{"formula": "bixbyite In2O3", "case": "Au-on-In substitution (Au(In)), 1 × 10²⁰ cm⁻³ defects in the +2 charge state on S6 indium sites, excluding phonon scattering by free carriers", "xc": "HSE06 (partly with r2SCAN force constants) + T-matrix and Boltzmann transport", "remark": "the same calculation in r2SCAN missed its lab check on dopants that give free carriers; the defect's scattering is probably a little low", "average phonon-defect scattering rate at 0.5 THz [ns⁻¹]": 0.037, "average phonon-defect scattering rate at 1 THz [ns⁻¹]": 0.53, "average phonon-defect scattering rate at 1.5 THz [ns⁻¹]": 2.5, "average phonon-defect scattering rate at 2 THz [ns⁻¹]": 8.3, "average phonon-defect scattering rate at 3 THz [ns⁻¹]": 28, "average phonon-defect scattering rate at 4 THz [ns⁻¹]": 55}
{"formula": "4H-SiC", "case": "Fe-on-Si substitution (Fe(Si)), hexagonal Si position in the 4H lattice, charge q = -1, 5 unpaired e⁻, free-carrier scattering omitted, defects at 1E20/cm3", "xc": "PBEsol (partly with r2SCAN force constants) + T-matrix and Boltzmann transport", "remark": "the same calculation in r2SCAN missed its lab check on dopants that give free carriers; the defect's scattering is probably a little low; leaves out scattering by the defect's spin or reorientation", "average phonon-defect scattering rate at 2 THz [ns⁻¹]": 0.18, "average phonon-defect scattering rate at 3 THz [ns⁻¹]": 1.2, "average phonon-defect scattering rate at 4 THz [ns⁻¹]": 6.4, "average phonon-defect scattering rate at 6 THz [ns⁻¹]": 230, "average phonon-defect scattering rate at 8 THz [ns⁻¹]": 99, "average phonon-defect scattering rate at 12 THz [ns⁻¹]": 83}
{"formula": "diamond-cubic Ge", "sg": "Fd-3m", "case": "H on Ge's site, charge -3, H relaxed off the site, like an interstitial beside a vacancy, no free-carrier scattering, 1e20 defects/cm³", "xc": "r2SCAN + T-matrix and Boltzmann transport", "remark": "this method missed its lab check on dopants that give free carriers; rough, as its electronic state depends on the k-points; rough, as an atom is too loosely held to be harmonic; sensitive to a small gap between the defect's levels", "average phonon-defect scattering rate at 0.5 THz [ns⁻¹]": 0.47, "average phonon-defect scattering rate at 1 THz [ns⁻¹]": 9.6, "average phonon-defect scattering rate at 1.5 THz [ns⁻¹]": 130, "average phonon-defect scattering rate at 2 THz [ns⁻¹]": 140, "average phonon-defect scattering rate at 3 THz [ns⁻¹]": 85, "average phonon-defect scattering rate at 4 THz [ns⁻¹]": 130}
{"formula": "wurtzite AlN", "sg": "P6_3mc", "case": "H-on-N substitution (H(N)), q = 0, H displaced into an interstitial–vacancy-like geometry, n_def = 1 × 10²⁰ cm⁻³", "xc": "PBEsol (partly with r2SCAN force constants) + T-matrix and Boltzmann transport", "remark": "the same calculation in r2SCAN missed its lab check", "average phonon-defect scattering rate at 2 THz [ns⁻¹]": 1.9, "average phonon-defect scattering rate at 3 THz [ns⁻¹]": 15, "average phonon-defect scattering rate at 4 THz [ns⁻¹]": 88, "average phonon-defect scattering rate at 6 THz [ns⁻¹]": 130, "average phonon-defect scattering rate at 8 THz [ns⁻¹]": 110, "average phonon-defect scattering rate at 12 THz [ns⁻¹]": 110}
{"formula": "magnesium oxide (MgO)", "sg": "Fm-3m", "case": "Y-on-Mg substitution (Y(Mg)), 1E20 defects/cc, defect charge +1, free-carrier scattering off", "xc": "PBEsol (partly with r2SCAN force constants) + T-matrix and Boltzmann transport", "remark": "the same calculation in r2SCAN missed its lab check on dopants that give free carriers; the defect's scattering is probably a little low", "average phonon-defect scattering rate at 2 THz [ns⁻¹]": 0.71, "average phonon-defect scattering rate at 3 THz [ns⁻¹]": 4.7, "average phonon-defect scattering rate at 4 THz [ns⁻¹]": 33, "average phonon-defect scattering rate at 6 THz [ns⁻¹]": 160, "average phonon-defect scattering rate at 8 THz [ns⁻¹]": 92, "average phonon-defect scattering rate at 12 THz [ns⁻¹]": 190}
{"formula": "beta-Si3N4", "sg": "P6_3/m", "case": "P-on-Si substitution (P(Si)), charge state -1, off-site P (interstitial–vacancy-like), free-carrier scattering neglected, defect concentration 1×10²⁰ cm⁻³", "xc": "HSE06 (partly with r2SCAN force constants) + T-matrix and Boltzmann transport", "remark": "the same calculation in r2SCAN missed its lab check on dopants that give free carriers; the defect's scattering is probably a little low; this method makes the pure crystal's conductivity far too high", "average phonon-defect scattering rate at 2 THz [ns⁻¹]": 0.56, "average phonon-defect scattering rate at 3 THz [ns⁻¹]": 6.8, "average phonon-defect scattering rate at 4 THz [ns⁻¹]": 9.7, "average phonon-defect scattering rate at 6 THz [ns⁻¹]": 120, "average phonon-defect scattering rate at 8 THz [ns⁻¹]": 140, "average phonon-defect scattering rate at 12 THz [ns⁻¹]": 130}
{"formula": "zincblende GaAs", "sg": "F-43m", "case": "I-on-As substitution (I(As)), 1E20 defects/cc, defect charge +2, free-carrier scattering off", "xc": "r2SCAN + T-matrix and Boltzmann transport", "remark": "this method missed its lab check on dopants that give free carriers; the defect's scattering is probably a little low", "average phonon-defect scattering rate at 0.5 THz [ns⁻¹]": 0.048, "average phonon-defect scattering rate at 1 THz [ns⁻¹]": 1.1, "average phonon-defect scattering rate at 1.5 THz [ns⁻¹]": 16, "average phonon-defect scattering rate at 2 THz [ns⁻¹]": 66, "average phonon-defect scattering rate at 3 THz [ns⁻¹]": 42, "average phonon-defect scattering rate at 4 THz [ns⁻¹]": 67}
{"formula": "zinc indium gallium oxide (ZnInGaO4)", "sg": "R3m", "case": "N-on-O substitution (N(O)), ordered structure, O site coordinated by 3 Ga and 1 Zn, -1 charge state, electron-phonon scattering neglected, defect concentration 1×10²⁰ cm⁻³", "xc": "HSE06 (partly with r2SCAN force constants) + T-matrix and Boltzmann transport", "remark": "the same calculation in r2SCAN missed its lab check on dopants that give free carriers; the defect's scattering is probably a little low; the real, disordered material conducts heat much less well", "average phonon-defect scattering rate at 0.5 THz [ns⁻¹]": 0.0054, "average phonon-defect scattering rate at 1 THz [ns⁻¹]": 0.079, "average phonon-defect scattering rate at 1.5 THz [ns⁻¹]": 0.39, "average phonon-defect scattering rate at 2 THz [ns⁻¹]": 1.8, "average phonon-defect scattering rate at 3 THz [ns⁻¹]": 18, "average phonon-defect scattering rate at 4 THz [ns⁻¹]": 15}
{"formula": "C", "sg": "Fd-3m", "case": "Zn interstitial (Zn(i)), 1E20 defects/cc, defect charge +2, free-carrier scattering off", "xc": "PBEsol (partly with r2SCAN force constants) + T-matrix and Boltzmann transport", "remark": "the same calculation in r2SCAN missed its lab check on dopants that give free carriers; from a small supercell, whose images affect the defect strongly", "average phonon-defect scattering rate at 4 THz [ns⁻¹]": 1300, "average phonon-defect scattering rate at 6 THz [ns⁻¹]": 92, "average phonon-defect scattering rate at 8 THz [ns⁻¹]": 67, "average phonon-defect scattering rate at 12 THz [ns⁻¹]": 210, "average phonon-defect scattering rate at 16 THz [ns⁻¹]": 260, "average phonon-defect scattering rate at 24 THz [ns⁻¹]": 200}
{"formula": "beta-Ga2O3", "sg": "C2/m", "case": "vacancy on O's site, threefold (two tetrahedral Ga neighbors) O site, charge +2, no free-carrier scattering, 1e20 defects/cm³", "xc": "PBEsol (partly with r2SCAN force constants) + T-matrix and Boltzmann transport", "remark": "the same calculation in r2SCAN missed its lab check on dopants that give free carriers; the defect's scattering is probably a little low; a lower structure may have been missed; this charge state may not be the stable one", "average phonon-defect scattering rate at 1.5 THz [ns⁻¹]": 4.3, "average phonon-defect scattering rate at 2 THz [ns⁻¹]": 59, "average phonon-defect scattering rate at 3 THz [ns⁻¹]": 81, "average phonon-defect scattering rate at 4 THz [ns⁻¹]": 110, "average phonon-defect scattering rate at 6 THz [ns⁻¹]": 140}
{"formula": "c-BN", "case": "C-on-B substitution (C(B)), off-centre C configuration, q = -1, n_def = 1 × 10^20 cm^-3, phonon–electron scattering omitted", "xc": "r2SCAN + T-matrix and Boltzmann transport", "remark": "this method missed its lab check on dopants that give free carriers; the defect's scattering is probably a little low", "average phonon-defect scattering rate at 3 THz [ns⁻¹]": 0.13, "average phonon-defect scattering rate at 4 THz [ns⁻¹]": 0.43, "average phonon-defect scattering rate at 6 THz [ns⁻¹]": 2.7, "average phonon-defect scattering rate at 8 THz [ns⁻¹]": 13, "average phonon-defect scattering rate at 12 THz [ns⁻¹]": 100, "average phonon-defect scattering rate at 16 THz [ns⁻¹]": 110}
{"formula": "diamond cubic Si", "sg": "Fd-3m", "case": "Rh at a substitutional site (Rh(Si)), 1E20 defects/cc, defect charge +1, free-carrier scattering off", "xc": "r2SCAN + T-matrix and Boltzmann transport", "remark": "this method missed its lab check on dopants that give free carriers", "average phonon-defect scattering rate at 1 THz [ns⁻¹]": 0.28, "average phonon-defect scattering rate at 1.5 THz [ns⁻¹]": 2.0, "average phonon-defect scattering rate at 2 THz [ns⁻¹]": 13, "average phonon-defect scattering rate at 3 THz [ns⁻¹]": 220, "average phonon-defect scattering rate at 4 THz [ns⁻¹]": 82, "average phonon-defect scattering rate at 6 THz [ns⁻¹]": 94}
{"formula": "α-Al2O3", "sg": "R-3c", "case": "Sb on Al's site, neutral, 1e20 defects/cm³", "xc": "HSE06 (partly with r2SCAN force constants) + T-matrix and Boltzmann transport", "remark": "the same calculation in r2SCAN missed its lab check", "average phonon-defect scattering rate at 2 THz [ns⁻¹]": 2.5, "average phonon-defect scattering rate at 3 THz [ns⁻¹]": 34, "average phonon-defect scattering rate at 4 THz [ns⁻¹]": 460, "average phonon-defect scattering rate at 6 THz [ns⁻¹]": 130, "average phonon-defect scattering rate at 8 THz [ns⁻¹]": 150, "average phonon-defect scattering rate at 12 THz [ns⁻¹]": 200}
{"formula": "rutile tin dioxide", "sg": "No. 136", "case": "Sn-site Er, charge -1, no free-carrier scattering, 1e20 defects/cm³", "xc": "r2SCAN + T-matrix and Boltzmann transport", "remark": "this method missed its lab check on dopants that give free carriers; the defect's scattering is probably a little low", "average phonon-defect scattering rate at 1.5 THz [ns⁻¹]": 1.6, "average phonon-defect scattering rate at 2 THz [ns⁻¹]": 73, "average phonon-defect scattering rate at 3 THz [ns⁻¹]": 49, "average phonon-defect scattering rate at 4 THz [ns⁻¹]": 46, "average phonon-defect scattering rate at 6 THz [ns⁻¹]": 56, "average phonon-defect scattering rate at 8 THz [ns⁻¹]": 62}
{"formula": "wurtzite BeO", "sg": "P6_3mc", "case": "Zn-on-Be substitution (Zn(Be)), charge state 0, 1×10²⁰ defects per cm³", "xc": "PBEsol (partly with r2SCAN force constants) + T-matrix and Boltzmann transport", "remark": "the same calculation in r2SCAN missed its lab check", "average phonon-defect scattering rate at 3 THz [ns⁻¹]": 7.8, "average phonon-defect scattering rate at 4 THz [ns⁻¹]": 130, "average phonon-defect scattering rate at 6 THz [ns⁻¹]": 120, "average phonon-defect scattering rate at 8 THz [ns⁻¹]": 61, "average phonon-defect scattering rate at 12 THz [ns⁻¹]": 77, "average phonon-defect scattering rate at 16 THz [ns⁻¹]": 90}
{"formula": "wurtzite GaN", "sg": "P63mc", "case": "Gd on Ga's site, neutral, 1e20 defects/cm³", "xc": "PBEsol (partly with r2SCAN force constants) + T-matrix and Boltzmann transport", "remark": "the same calculation in r2SCAN missed its lab check; from a small supercell, whose images affect the defect strongly", "average phonon-defect scattering rate at 1 THz [ns⁻¹]": 0.36, "average phonon-defect scattering rate at 1.5 THz [ns⁻¹]": 2.9, "average phonon-defect scattering rate at 2 THz [ns⁻¹]": 24, "average phonon-defect scattering rate at 3 THz [ns⁻¹]": 180, "average phonon-defect scattering rate at 4 THz [ns⁻¹]": 55, "average phonon-defect scattering rate at 6 THz [ns⁻¹]": 37}
{"formula": "zincblende GaP", "case": "C-on-P substitution (C(P)), 1E20 defects/cc, defect charge -1, free-carrier scattering off", "xc": "HSE06 (partly with r2SCAN force constants) + T-matrix and Boltzmann transport", "remark": "the same calculation in r2SCAN missed its lab check on dopants that give free carriers; the defect's scattering is probably a little low", "average phonon-defect scattering rate at 0.5 THz [ns⁻¹]": 0.0015, "average phonon-defect scattering rate at 1 THz [ns⁻¹]": 0.032, "average phonon-defect scattering rate at 1.5 THz [ns⁻¹]": 0.23, "average phonon-defect scattering rate at 2 THz [ns⁻¹]": 1.2, "average phonon-defect scattering rate at 3 THz [ns⁻¹]": 21}
{"formula": "zinc-blende BP", "sg": "F-43m", "case": "Sn on B's site, charge +1, no free-carrier scattering, 1e20 defects/cm³", "xc": "HSE06 (partly with r2SCAN force constants) + T-matrix and Boltzmann transport", "remark": "the same calculation in r2SCAN missed its lab check on dopants that give free carriers; from a small supercell, whose images affect the defect strongly", "average phonon-defect scattering rate at 1.5 THz [ns⁻¹]": 0.59, "average phonon-defect scattering rate at 2 THz [ns⁻¹]": 2.5, "average phonon-defect scattering rate at 3 THz [ns⁻¹]": 55, "average phonon-defect scattering rate at 4 THz [ns⁻¹]": 570, "average phonon-defect scattering rate at 6 THz [ns⁻¹]": 60, "average phonon-defect scattering rate at 8 THz [ns⁻¹]": 110}
{"formula": "zincblende InP", "sg": "F-43m", "case": "H interstitial (H(i)), 1E20 defects/cc, defect charge +1, free-carrier scattering off", "xc": "HSE06 (partly with r2SCAN force constants) + T-matrix and Boltzmann transport", "remark": "the same calculation in r2SCAN missed its lab check on dopants that give free carriers; the defect's scattering is probably a little low; rough, as an atom is too loosely held to be harmonic", "average phonon-defect scattering rate at 0.5 THz [ns⁻¹]": 0.18, "average phonon-defect scattering rate at 1 THz [ns⁻¹]": 8.3, "average phonon-defect scattering rate at 1.5 THz [ns⁻¹]": 97, "average phonon-defect scattering rate at 2 THz [ns⁻¹]": 45, "average phonon-defect scattering rate at 3 THz [ns⁻¹]": 38}
{"formula": "zincblende Ge0.5Si0.5", "case": "Cr-on-Ge substitution (Cr(Ge)), ordered structure, neutral charge state, 2 unpaired electrons, defect concentration 1×10²⁰ cm⁻³", "xc": "r2SCAN + T-matrix and Boltzmann transport", "remark": "this method missed its lab check; leaves out scattering by the defect's spin or reorientation; the real, disordered material conducts heat much less well", "average phonon-defect scattering rate at 0.5 THz [ns⁻¹]": 0.029, "average phonon-defect scattering rate at 1 THz [ns⁻¹]": 0.48, "average phonon-defect scattering rate at 1.5 THz [ns⁻¹]": 2.8, "average phonon-defect scattering rate at 2 THz [ns⁻¹]": 13, "average phonon-defect scattering rate at 3 THz [ns⁻¹]": 89, "average phonon-defect scattering rate at 4 THz [ns⁻¹]": 55}
{"formula": "cubic BAs", "sg": "F-43m", "case": "Ga-on-B substitution (Ga(B)), charge state 0, 1×10²⁰ defects per cm³", "xc": "HSE06 (partly with r2SCAN force constants) + T-matrix and Boltzmann transport", "remark": "the same calculation in r2SCAN missed its lab check", "average phonon-defect scattering rate at 1.5 THz [ns⁻¹]": 0.26, "average phonon-defect scattering rate at 2 THz [ns⁻¹]": 1.0, "average phonon-defect scattering rate at 3 THz [ns⁻¹]": 20, "average phonon-defect scattering rate at 4 THz [ns⁻¹]": 130, "average phonon-defect scattering rate at 6 THz [ns⁻¹]": 57, "average phonon-defect scattering rate at 8 THz [ns⁻¹]": 29}